Calculations on N on O's site next to interstitial H in wurtzite ZnO [P63mc] (net spin 1 μB at charge +1 and 0 μB at charge 0, in a metastable form at charge 0) with HISS (remark: one vibration describes it poorly; such values missed their lab check) yield a SHR in charge state +1, from the geometry of charge state 0 of 22, an effective vibrational quantum ħΩ at charge +1 along the generalized coordinate Q between charge states +1 and 0 of 38 meV, a SHR in charge state 0, from the geometry of charge state +1 of 27, an effective vibrational quantum ħΩ at charge 0 along the generalized coordinate Q between charge states +1 and 0 of 46 meV and a photoluminescence linewidth at 0 K for recombination of a conduction-band electron with the defect in charge state +1 of 0.37 eV.

Calculations on Li and Ta co-doped wurtzite GaN (8.33% and 8.33% of cation sites, respectively) (stress-free, single Ga₄₀Li₄Ta₄N₄₈ special quasirandom structure, collective polarization reversal through the hexagonal-BN-like intermediate) with r²SCAN+rVV10 (remark: not checked against measurements) yield a ferroelectric switching barrier of 269.9 meV per formula unit, a reaction energy of polarization switching, E_final − E_initial, without dopant rearrangement of -6.2 meV per formula unit and a c-axis spontaneous polarization, half the polarization change on switching of 122.5 μC/cm2.

Calculations on magnesium replacing silicon in 3C-silicon carbide (3C polytype, charge 0, spin 1, about C3v symmetry, nucleus: Mg with 4 C at 2.04 to 2.14 Å, part of the defect, 2.13 Å from the atom with the most spin) with DFT-HSE06 (remark: the isotropic part lacks core polarization) yield a smallest-magnitude principal value of the ²⁵Mg hyperfine tensor of 8.63 MHz, a magnesium-25 hyperfine interaction along the principal axis of second-strongest coupling of 8.63 MHz and a largest-magnitude ²⁵Mg A-tensor eigenvalue of 14.3 MHz.

Calculations on the aqueous reaction Zr(OSiH₃)₂(OH)-OSiH₃ + HCl (Zr–O cleavage, Zr silicate cluster model) (3 extra explicit H2O, [preassociated etchant] = 1 M, via initial coordination of the entering group to the metal) with PBE0-D3(BJ)/SMD//B3LYP-D4 (remark: this method missed its lab check; the change with temperature is unreliable; B3LYP-D4 and ωB97M-V disagree, so the saddle may be misplaced; the metal has fewer neighbors than in many solids, so may react far more easily than its film; the metal may hold too few waters; ωB97M-V's barriers on metals are below measured ones; forms with a further bridge, which can be much lower, were left out) yield a log10 k (Eyring, per bond, k in s⁻¹, 80 °C, 1 M preassociated etchant) of 3.2.

Calculations on the reaction Ni(CH2CHCH2)(Cp)* → Ni(CH2CCH2)(Cp)* + H* on Ni-terminated δ-Ni2Si(100) (axes b < a < c) precovered with 4.8 I per nm² (1.05 nm² of surface per periodic cell) with r²SCAN+rVV10//rev-vdW-DF2 (remark: the same calculation in rev-vdW-DF2 missed its lab check on clean surfaces' barriers; the barrier may be too high, as the path starts above the reactants' lowest state; the layer rearranges into a higher form than its reference, and a lower one may exist; a lower path may have been missed) yield a forward activation barrier from the adsorbed reactant of 1.17 eV.

With r²SCAN ΔSCF on r²SCAN+rVV10 geometries, we obtain for an I atom (in I3Ti; bonded to Ti, and to 3 Rh of the surface; one of 2 alike) of reacted TiI4 (split into I3Ti (on Rh) and I (on Rh)) on bare Rh(111) (coverage 1.01 per nm²) (remark: its lab check passed, but had no case like this; other products may be lower) an EB(I 3d5/2) (EF = 0, calibrated to one experimental line) of 619.82 eV.

Calculations on a Si dangling bond (backed by two Si and one Ge, a centre of the Pb family) with added F near the interface of SiO2 on Si0.5Ge0.5(001) strained to Si (0.9 Å into the Si0.5Ge0.5 from interface 1) with DFT-HSE06 (remark: one site in one model; the passivant doesn't stay bonded at the defect; the defect moves or rebonds away from this site; its rebonding leaves an atom further out short of a bond; its depth differs with its charge) yield a net magnetic moment (spin only) in charge state -2 of 0.00 Bohr magnetons, a length of the shortest bond formed by the F atom, with Si, charge state -2 of 1.589 Å and an intrinsic atomic orbital charge, F atom, q = -2 of -0.54 e.

Calculations on a surface Si atom (bonded to Si and 2 Ge, and to Cl of the adsorbate; 0.4 Å below the adsorbate-free surface's top heavy atom; one of 2 alike) beside reacted Cl2 (split into 2 × Cl (on Si)) on Si₀.₅Ge₀.₅(100)-p(2×2) (clean, asymmetric-dimer model) (adsorption density 0.82 nm⁻²) with r²SCAN+rVV10 (remark: one random arrangement of the alloy; other products may be lower) yield a Si–Si bond length of 2.36 Å, a shortest Si–Ge bond length of 2.41 Å, a longest Si–Ge bond length of 2.51 Å and a r(Si_surf–Cl_ads) of 2.09 Å.

Calculations on the reaction O₂* → 2 O* on Ir(111) precovered with 1.9 hfac per nm² (1.61 nm² cell, hfac: hexafluoroacetylacetonate) with harmonic transition-state theory on rev-vdW-DF2 (remark: this method missed its lab check on clean surfaces' barriers) yield a log10(kf/s⁻¹) at 200 °C of 12.6, a log10(kf/s⁻¹) at 300 °C of 12.7, a log10(kf/s⁻¹) at 400 °C of 12.8 and a common logarithm of the rate constant of the back reaction in s⁻¹ per site, at 300 °C and unit coverages of -7.2.

With DFT-r2SCAN, we obtain for the sodium interstitial in IrO₂ (iridium oxide) [P4₂/mnm] (remark: not checked against measurements) a dissolution energy of Na, referenced to bulk Na of 1.12 eV.

Calculations on the reaction Al(CH3)* + H* → Al* + CH4* on Al-terminated D023-ZrAl3(110) with harmonic transition-state theory on r²SCAN+rVV10//rev-vdW-DF2 (remark: the same calculation in rev-vdW-DF2 missed its lab check on barriers) yield a log10 of the site-normalized forward rate constant in s⁻¹ at unit coverages, 200 °C of -8.6, a log10 of the site-normalized forward rate constant in s⁻¹ at unit coverages, 300 °C of -4.8, a log10 of the site-normalized forward rate constant in s⁻¹ at unit coverages, 400 °C of -2.2 and a common logarithm of the rate constant of the back reaction in s⁻¹ per site, at 300 °C and unit coverages of -4.9.

Calculations on an H atom (of a hydroxyl; nearest O at 0.993 and 1.86 Å; its O has Zn at 1.99 Å (which has 4 O), Zn at 1.99 Å (3 O), Zn at 2.25 Å (4 O)) at an O vacancy holding two H (charge +2; as one H on metal and a hydroxyl; the missing O was bonded to 4 Zn; nearest metals Zn at 1.9 Å, Zn at 1.9 Å, Zn at 2.1 Å, Zn at 3.2 Å and Zn at 3.4 Å) in amorphous In-Zn mixed oxide with a molar In-to-Zn ratio of 1:3 with LAK on r²SCAN geometries (remark: such values missed their lab check, which had only other elements; a learned potential made the glass) yield a ²H QCC (C_Q) of 0.214 MHz and an electric field gradient asymmetry parameter of 0.04.

With B3LYP-D4/C-PCM, we obtain for the first intermediate in the aqueous cleavage of the Si-N bond of Si(CH3)2(NH2)-NHSiH3 (a cluster model of SiCN) by HF with HCl (3 further explicit waters, etchant at 1 mol/L, its parts already together, associative path; at this point: adduct) a Si–N distance to the leaving group of 1.788 Å, a silicon–fluorine distance in the new bond of 1.786 Å and a new bond–leaving group bond angle of 87 degrees.

With LAK on r²SCAN geometries, we obtain for a Ga atom (bonded to 5 O; 3.89 Å from the defect) at interstitial H (charge -1; as H on metal; nearest metals Ga at 1.7 Å, In at 2.1 Å, Zn at 3.5 Å, Ga at 3.6 Å and Ga at 3.8 Å) in In-Ga-Zn oxide (amorphous, 1:2:1 metal atomic ratio) (remark: such values missed their lab check; a learned potential made the glass; usually not the lowest form at this charge; includes a lasting rearrangement of the glass; the sign means little, as η is near 1) a ⁷¹Ga quadrupole coupling constant (C_Q) of -9.6 MHz.

With r²SCAN+rVV10, we obtain for the reaction Si-H + CH3OH → Si-OCH3 + H2 of one molecule with one Si-H bond in amorphous H₁₂Si₁₀₈ (a-Si:H, 10 at.% H) (at one 1.49 Å bond picked as typical, with the attacked Si bonded to 1 H and 3 Si, and the leaving H to 1 Si, with the molecule beside it, before it reacts) (remark: a learned potential made the glass) a partial charge of the attacked silicon from Bader analysis of 0.60 e, a q_Bader(leaving H) of -0.64 e, a net Bader charge on the reacting molecule's O of -1.19 e and a Bader effective charge of the H atom that undergoes transfer of 0.60 e.

Calculations on gaseous SeH(vinyl) (name: hydrido(vinyl)selenium) with G0W0@ωB97X-D3(BJ)//ωB97X-D3(BJ) (remark: not checked against measurements) yield a negative of the energy of occupied level 8 relative to vacuum, counted from the highest, degenerate levels grouped of 22.3 eV and a negative of the energy of occupied level 9 relative to vacuum, counted from the highest, degenerate levels grouped of 25.1 eV.